[r2SCAN+rVV10] NbVS3 [P-6m2]: maximum local magnetic moment = 0.84 μB, volume magnetization μ0M = 0.00 T, modulus of the electron spin polarization P(EF) = 0.00 %, energy by which FM order is favored over the best competing order = -12 meV per magnetic atom
[r²SCAN] ZnHfSr2 [Cmcm, #63] (remark: the magnetic order is undecided): maximum local magnetic moment = 0.08 μB, volume magnetization μ0M = 0.02 T, modulus of the electron spin polarization P(EF) = 10 %
[r²SCAN] Mo3AlN5 [Cmc21, #36]: maximum local magnetic moment = 0.75 μB, volume magnetization μ0M = 0.00 T, energy by which FM order is favored over the best competing order = -52 meV per magnetic atom
[r²SCAN] Mo4Nb4Sr3Na2K3O24 [C2, #5] (remark: the magnetic order is undecided): maximum local magnetic moment = 0.62 μB, volume magnetization μ0M = 0.03 T, modulus of the electron spin polarization P(EF) = 10 %